AlN(0001) with 0.75 ML NH$_{2}$ + 0.25 ML NH$_{3}$ on the surface Al atoms, HfCl4 adsorbed, 1.00 nm² periodic slab model / HSE06-D3(BJ)//r2SCAN+rVV10 (remark: not checked against measurements; the polar slab has an unscreened field) / adsorption energy for molecular (undissociated) adsorption, negative if favorable: -1.99 eV
Ru(0001) (clean surface), ethanethiol adsorbed, 1.01 nm² periodic slab model / rev-vdW-DF2//r2SCAN+rVV10 (remark: this method missed its lab check on desorption) / adsorption energy for molecular (undissociated) adsorption, negative if favorable: -1.69 eV
Ru(0001) surface covered by disordered RuO$_{2}$ with 3.8 OH/nm² (Ru native-oxide model), HfCl4 adsorbed on a full inhibitor layer of acetic acid (bound by AcOH + OH* → C2H3O2* + H2O; 3.8 per nm²), 1.57 nm² periodic slab model / r2SCAN+rVV10 (remark: not checked against measurements; one patch of a glass that a learned potential made) / adsorption energy for molecular (undissociated) adsorption, negative if favorable: -2.11 eV
Pt(111) (clean surface), HfCl4 adsorbed on a full inhibitor layer of (dimethylamino)trimethylsilane (bound by SiMe3(NMe2) → SiC5H14N* + ½ H2; 1.8 per nm²), 1.67 nm² periodic slab model / rev-vdW-DF2//r2SCAN+rVV10 (remark: not checked against measurements; it binds more strongly between the inhibitors) / adsorption energy for molecular (undissociated) adsorption, negative if favorable: -0.40 eV
amorphous SiO$_{2}$ surface bearing 4.1 OH groups per nm², Mo(CO)6 adsorbed on a full inhibitor layer of butylphosphonic acid (bound by BuPO3H2 + OH* → PC4H10O3* + H2O; 3.4 per nm²), less one molecule per cell,, 1.45 nm² periodic slab model / HSE06-D3(BJ)//r2SCAN+rVV10 (remark: not checked against measurements; one patch of a glass that a learned potential made; the slab has a lower form) / adsorption energy for molecular (undissociated) adsorption, negative if favorable: -0.90 eV
bare Mo(110), hexafluoroacetylacetone (enol) adsorbed, 1.12 nm² cell / rev-vdW-DF2//r2SCAN+rVV10 (remark: this method missed its lab check on desorption) / adsorption energy for molecular (undissociated) adsorption, negative if favorable: -3.14 eV
wurtzite CoO(0001) with 5.7 bridging OH per nm² (a model of cobalt's native oxide), MoOF4 adsorbed, 1.40 nm² cell / rev-vdW-DF2//r2SCAN+rVV10 (remark: not checked against measurements; includes a rearrangement of the surface; this method nearly closes the oxide's gap) / adsorption energy for molecular (undissociated) adsorption, negative if favorable: -2.55 eV
amorphous Si$_{3}$N$_{4}$ surface with 4.3 NH$_{2}$ nm⁻² and 4.3 NH nm⁻², (tert-butyl)phosphine adsorbed, 1.16 nm² periodic slab model / HSE06-D3(BJ)//r2SCAN+rVV10 (remark: not checked against measurements; one patch of a glass that a learned potential made; the slab has a lower form) / adsorption energy for molecular (undissociated) adsorption, negative if favorable: -0.65 eV